DFT results

formula, space group, case, method, average volume per atom [A^3/atom]
hexagonal HfMoN2, "P-6m2, No. 187", at 9 GPa, MACE-MPA-0 (machine-learned potential), 10.7